At the MACE-MPA-0 (machine-learned potential) level, Mo$_2$NbVSe$_8$ (No. 25) (remark: doubtful: it includes the strain energy of another functional's geometry) shows an energy of mixing from MoVSe4 and MoNbSe4 in the Pmma structure of 0.237 meV/atom.